{"formula": "thermal ALD of Ir on Ir(100) using sequential pulses of CpIr(cod), O₃ and H₂", "case": "doses: 10 Pa for 2 s then 100 Pa for 10 s then 100 Pa for 10 s, with 5 s purges, cod: 1,5-cyclooctadiene", "xc": "a mean-field microkinetic model on optB88-vdW//rev-vdW-DF2 (worse than guessing on published processes)", "remark": "this model missed its lab check; the model has no sink for the precursor's carbon, so any that stays limits growth; no growth of Ir; that may be false, as this functional puts deposition too far uphill", "net Ir growth per cycle (100 °C) [atoms/nm²]": 0.00, "net Ir growth per cycle (200 °C) [atoms/nm²]": 0.00}